Computed values

NiCd (111) surface (space group #227); r²SCAN; adsorption energy of H2O by r2SCAN: -0.64 eV; adsorption energy of NH3 by r2SCAN: -1.07 eV; adsorption energy of H2O less that of NH3 by r2SCAN: 0.424 eV
Ba5V5O14 (space group P-3m1), (11-20) surface; r²SCAN; adsorption energy of H2O by r2SCAN: -1.08 eV
Ca₂Cu₆Ge₆Tm(1 3 3) surface (space group Fmmm, No. 69); r²SCAN; adsorption energy of H2O by r2SCAN: -0.86 eV; adsorption energy of NH3 by r2SCAN: -1.08 eV; adsorption energy of H2O less that of NH3 by r2SCAN: 0.221 eV
Fe<sub>2</sub>Co<sub>3</sub>Ge (0001) surface (space group #164); r²SCAN; adsorption energy of H2O by r2SCAN: -0.64 eV; adsorption energy of NH3 by r2SCAN: -0.92 eV; adsorption energy of H2O less that of NH3 by r2SCAN: 0.288 eV
ThCu<sub>2</sub>Ge<sub>2</sub> (103) surface (space group #139); r²SCAN; adsorption energy of H2O by r2SCAN: -0.82 eV; adsorption energy of NH3 by r2SCAN: -1.05 eV; adsorption energy of H2O less that of NH3 by r2SCAN: 0.229 eV
Y<sub>12</sub>Ni<sub>6</sub>Cd (110) surface (space group #204); r²SCAN; adsorption energy of H2O by r2SCAN: -1.04 eV; adsorption energy of NH3 by r2SCAN: -0.98 eV; adsorption energy of H2O less that of NH3 by r2SCAN: -0.061 eV
BiNi4O8 (space group R-3m), (0001) surface; r²SCAN; adsorption energy of H2O by r2SCAN: -0.92 eV; adsorption energy of NH3 by r2SCAN: -0.86 eV; adsorption energy of H2O less that of NH3 by r2SCAN: -0.058 eV
Y<sub>3</sub>Cu<sub>11</sub> (space group #71); r²SCAN; adsorption energy of H2O by r2SCAN: -0.87 eV; adsorption energy of NH3 by r2SCAN: -1.05 eV; adsorption energy of H2O less that of NH3 by r2SCAN: 0.178 eV
L12 NiPt<sub>3</sub> (111) surface (space group #221); r²SCAN; adsorption energy of H2O by r2SCAN: -0.68 eV; adsorption energy of NH3 by r2SCAN: -1.13 eV; adsorption energy of H2O less that of NH3 by r2SCAN: 0.443 eV
Ni<sub>6</sub>AlSi (112) surface (space group #123); r²SCAN; adsorption energy of H2O by r2SCAN: -0.41 eV; adsorption energy of NH3 by r2SCAN: -0.89 eV; adsorption energy of H2O less that of NH3 by r2SCAN: 0.484 eV
Cu<sub>3</sub>Ag<sub>2</sub> (001) surface (space group #129); r²SCAN; adsorption energy of H2O by r2SCAN: -0.26 eV; adsorption energy of NH3 by r2SCAN: -0.38 eV; adsorption energy of H2O less that of NH3 by r2SCAN: 0.124 eV
BiTiRuO<sub>6</sub> (0001) surface (space group #149), slab: large; r²SCAN; adsorption energy of H2O by r2SCAN: -0.73 eV; adsorption energy of NH3 by r2SCAN: -0.65 eV; adsorption energy of H2O less that of NH3 by r2SCAN: -0.080 eV
W<sub>2</sub>BeB (space group #38); r²SCAN (remark: −0.92 eV on another face); adsorption energy of H2O by r2SCAN: -0.67 eV
Hf<sub>4</sub>Ru<sub>5</sub>In (110) surface (space group #123), slab: large; r²SCAN; adsorption energy of H2O by r2SCAN: -0.85 eV; adsorption energy of NH3 by r2SCAN: -1.11 eV; adsorption energy of H2O less that of NH3 by r2SCAN: 0.262 eV
Ba<sub>2</sub>CuIrO<sub>6</sub> (110) surface (space group #87), slab: large; r²SCAN; adsorption energy of H2O by r2SCAN: -1.02 eV
bilayer Ruddlesden–Popper LNO327 (100) surface (space group #63); r²SCAN; adsorption energy of H2O by r2SCAN: -0.92 eV; adsorption energy of NH3 by r2SCAN: -0.65 eV; adsorption energy of H2O less that of NH3 by r2SCAN: -0.265 eV